v2-sregTM predicts that Hf3MoN3 (space group R3m, no. 160) has an electronic density of states near the Fermi level (within about 0.2 eV) of 0.702 states/eV per atom.

hybrid DFT (HSE06) predicts that AlB2-type niobium diboride has an electronic density of states near the Fermi level (within about 0.2 eV) of 0.282 states/eV per atom and an average band velocity magnitude at EF of 10.04 10⁵ m/s.